Nb2GaC (P63/mmc), neutral Ga vacancy, 32-atom cell, from the pure elements / rev-vdW-DF2 (remark: doubtful: it includes the strain energy of another functional's geometry) / formation energy: 2.51 eV
Zr3Co2Ni2Si5 (No. 25), substitutional Ru impurity at the Co site (Ru_{Co}) (next to 6 Si and 2 Zr), on 1 of 4 sublattice sites / PBE (remark: doubtful: the average over energy may be far from the value at the Fermi level itself, and can even change the other way) / density of states N(E) averaged over approximately E_F ± 0.4 eV: 0.380 states/eV per atom
MnP-type NiSi (Pnma) / PBE (remark: doubtful: it includes the strain energy of another functional's geometry) / formation energy from the elements: -0.48 eV per atom [measured: formation enthalpy = -89.6 kJ/mol (298 K)]
delafossite copper indium oxide(10-10), 3.9 Å thin film / PBEsol / workfunction: 5.63 eV
calcium nitride bromide(11-20) (No. 166), 5.5 Å thin film / PBEsol / surface energy per unit area: 0.96 J/m²
SnGeO4(010) (No. 65), 13.1 Å thin film / r²SCAN / IP: 7.78 eV
MgZnSe2(11-20) (No. 156), 8.2 Å thin film / PBEsol / IP: 6.06 eV
La2O3 (C2/m), N substituting for O (12-fold site), under -4.5% of biaxial strain in the (11-20) plane, 1 in 15 / PBEsol / substitution energy E_sub: 5.37 eV